Calculations on KNa2Li2Bi4 (I4/mmm) with r2SCAN+rVV10 yield a ΔHf of -0.4 eV atom⁻¹.
With r2SCAN+rVV10, we obtain for orthorhombic I5K2NOOs (Pnma, No. 62) a ΔHf of -0.8 eV atom⁻¹.
Calculations on monoclinic Ag3ISe (Cc, No. 9) with GGA-PBE yield a ΔHf of -0.1 eV atom⁻¹.
With r²SCAN, we obtain for CoNi3N (Pm-3m) a ΔHf of 0.1 eV atom⁻¹.
With r²SCAN, we obtain for trigonal CrSe2Tl (P-3m1, No. 164) a ΔHf of -0.7 eV atom⁻¹.
Calculations on NbRh2B2 (P31) with r²SCAN yield a ΔHf of -0.6 eV atom⁻¹.
Calculations on monoclinic F3KNNb (Cc, No. 9) (no spin) with r2SCAN+rVV10 yield a ΔHf of -2.6 eV atom⁻¹.
Calculations on LiSrBr3 (Cmcm) with r²SCAN yield a ΔHf of -2.1 eV atom⁻¹.